compound	symmetry	system	method	remark	migration volume ΔV_m = ∂E_m/∂P [Å³]	minimum ∂E_m/∂ε_biax over orientations, (111) plane, tensile strain positive [meV/%]	rate of change of the diffusion barrier with equibiaxial tensile strain in the (111) plane, highest value over orientations [meV/%]	minimum strain derivative of the migration barrier over orientations, uniaxial stress along [100] (tensile strain positive) [meV/%]	maximum strain derivative of the migration barrier over orientations, uniaxial stress along [100] (tensile strain positive) [meV/%]
Au (gold)	Fm-3m	vacancy-mediated niobium diffusion on the gold sublattice, path: the lowest for long-range travel	RPBE	the same calculation in PBEsol missed its lab check	4.0	-20	-15	-63	28